We ran HSE06 on a vacant Si site near the interface of SiO2 on 4H-SiC(11-20) (4H-SiC region, 5.3 Å from interface no. 1, 4 C in the site's first coordination shell) (remark: one site in one model; the defect moves or rebonds away from this site; this method missed its lab check) and found that its (+1/-1) charge transition level above the a-SiO2 VBM is 4.39 eV and its EC − Et (+1/-1, a-SiO2) is 3.08 eV.